{"compound": "orthorhombic GaHf₃N", "space_group": "Cmcm, no. 63", "method": "r²SCAN", "magnetization M [μB/atom]": 0.00}